First-principles data

Crystal; Space group; Case; Method; Result; measured
WMoCo6; No. 187; (11-20) in-plane biaxial strain of +0.8%; DFT-PBE; "density of electronic states g(E) within roughly 0.2 eV on either side of the Fermi level 0.728 states/eV per atom; DOS spin polarization near EF -13.71 %; largest atomic spin magnetic moment 0.399 Bohr magnetons; energy difference ΔE with respect to the unstrained lattice 2.270 meV per atom; average in-plane stress (tensile positive) 4.104 GPa"; -
WC-type CrC; No. 187; -; PW91; "density of electronic states g(E) within roughly 0.2 eV on either side of the Fermi level 0.331 states/eV per atom; avg. Fermi velocity vF 3.595 10⁵ m/s"; -
R8 Ge; -; -; DFT-PBE; "density of electronic states g(E) within roughly 0.2 eV on either side of the Fermi level 0.137 states/eV per atom; Hill shear modulus 38.81 GPa; E_Hill 94.39 GPa; E − E(P63/mmc) 130.8 meV per atom"; Ge (Fd-3m): shear modulus = 54.8 GPa, Young's modulus = 128 GPa
PbGe; F-43m; -; MS2; "density of electronic states g(E) within roughly 0.2 eV on either side of the Fermi level 0.153 states/eV per atom; avg. Fermi velocity vF 8.165 10⁵ m/s"; -
Ti3Al5; Pmmm; -; SCAN; density of electronic states g(E) within roughly 0.2 eV on either side of the Fermi level 0.531 states/eV per atom; -
BaCr2Sb2S; No. 123; -; DFT-PBEsol; "density of electronic states g(E) within roughly 0.2 eV on either side of the Fermi level 0.451 states/eV per atom; DOS spin polarization near EF 42.79 %; largest atomic spin magnetic moment 3.202 Bohr magnetons"; -
Nb4C2PS; No. 187; -; SCAN; density of electronic states g(E) within roughly 0.2 eV on either side of the Fermi level 0.401 states/eV per atom; -
WC-type MoP; -; -; DFT-r2SCAN; "density of electronic states g(E) within roughly 0.2 eV on either side of the Fermi level 0.372 states/eV per atom; avg. Fermi velocity vF 6.392 10⁵ m/s"; -
PdNb2S6; -; 2D sheet; DFT-PBE; density of electronic states g(E) within roughly 0.2 eV on either side of the Fermi level 0.176 states/eV per atom; -
NbMoTe4; No. 187; (0001) in-plane biaxial strain of +1.2%; rev-vdW-DF2; "density of electronic states g(E) within roughly 0.2 eV on either side of the Fermi level 0.543 states/eV per atom; energy difference ΔE with respect to the unstrained lattice 2.784 meV per atom; average in-plane stress (tensile positive) 1.599 GPa"; -
Ta2V2CN3; No. 12; -; DFT-PBEsol; density of electronic states g(E) within roughly 0.2 eV on either side of the Fermi level 0.442 states/eV per atom; -
Ga2NP; P3m1; at 5 GPa; LAK; density of electronic states g(E) within roughly 0.2 eV on either side of the Fermi level 0.043 states/eV per atom; -